[PBEsol] ordered K₀.₅Rb₀.₅IO₃ in Pm: orientationally averaged electronic relative permittivity εr,∞ = 4.021, directionally averaged long-wavelength refractive index = 2.005